Computed values

According to r²SCAN, Si incorporated on an interfacial Al lattice site in a commensurate RuAl(110)/Ti(0001) heterostructure (one impurity atom per 1.26 nm², near-coincidence match of 10:18 surface cells, in-plane rotation 5.3°, misfit accommodated by straining the titanium -2.2% and -4.2%) (remark: not checked against measurements; an idealized interface, with no sites tried inside the Ti; a lower structure may exist; a lower, rearranged form isn't counted; the conductor would break within itself first) has an E_seg^FS, substitutional solute from bulk RuAl to the RuAl fracture surface (negative = bound) of -0.12 eV.